DFT results

Crystal & Space group & System & Theory & Result & lab value \\
\hline
wurtzite InN & P63mc & - & PBE0 & theoretical widest gap near the Fermi level 1.319 eV; theoretical gap between filled and empty levels 1.319 eV & band gap 0.7 eV (approximate) \\
rhombohedral SnGe$_{5}$Si$_{2}$ & R3m & substitutional antimony on the silicon site (next to 1 Si and 3 Sn), 12.5% Sb doping & DFT (PBE) & density of states within about 0.4 eV of the Fermi level 0.116 states/eV per atom & - \\
monoclinic Ni$_{3}$Fe$_{2}$Mn & P2/m & - & MEAM (force field) & volume 12 Å³/atom & - \\
B2 TiRu & - & substitutional zinc on the titanium site, 12.5% Zn doping & r2SCAN meta-GGA & lattice constant a 3.059 Å; mean distance from the doped site to its 8 nearest neighbours 2.664 Å; change in volume per atom -1.071 % & - \\